First-principles data

[MS2] HfTiGe2 (#38) (remark: doubtful: it includes the strain energy of another functional's geometry): E_form = -0.53 eV atom⁻¹
[DFT-LDA] PbCdSeTe (#160): E_form = -0.38 eV atom⁻¹
[GGA-PBE] In4AlGaN6 (#7), 2 + 2 superlattice (remark: doubtful: it includes the strain energy of another functional's geometry): E_form = -0.13 eV atom⁻¹
[MACE-MPA-0 (machine-learned potential)] Al3PAs2 (I-4m2): E_form = -0.53 eV atom⁻¹